First-principles data

Sn substituting for Al (site 2 of 5) in RuPt2Ni2Al5 [P4mm] (10% Sn) was studied in r2SCAN, where its D(E) averaged from about 0.4 eV below to about 0.4 eV above E_F equals 0.368 states/eV per atom. Within r²SCAN+rVV10, orthorhombic Ge6MoVW [Fmm2, orthorhombic] is found to have a calculated band gap E_g of 0.0 eV. The (1 0 0) surface of monoclinic Ag5Br2F3 [C2/m, monoclinic] (film 20.6 angstroms in thickness) was studied in HSEsol+SOC, where its electron affinity χ equals 5.3 eV. Within HISS+SOC, the (1 0 0) surface of orthorhombic BiO5RbSr2 [Immm, orthorhombic] (film 8.5 angstroms in thickness) is found to have an ionization potential (IP) of 5.8 eV. Within r²SCAN+rVV10, the (11-20) surface of B8 barium monoxide (film 11.2 angstroms in thickness) is found to have an ionization potential (IP) of 2.1 eV. In the lab, BaO (Fm-3m) shows an ionisation energy of 5 eV (photoemission threshold). Within HSE06+D3(BJ), monoclinic ordered W0.2Mo0.8S2 [Cm, monoclinic] is found to have a calculated band gap E_g of 1.4 eV. Experimentally, W0.2Mo0.8S2 (alloy, P63/mmc) has an optical gap of 1.82 eV (monolayer, PL emission energy, photoluminescence). Within PET-OMAD-S (machine-learned potential), orthorhombic Hf2MoN2Ti [Amm2, orthorhombic] (remark: without LO-TO splitting) is found to have a highest phonon wavenumber at q = 0 (without LO–TO splitting) of 614 cm-1. Within HSE06, the (1 0 0) surface of tetragonal ordered Hf0.5Zr0.5Ga [I-4m2, tetragonal] (film 9.6 angstroms in thickness) is found to have a calculated band gap E_g of 0.0 eV.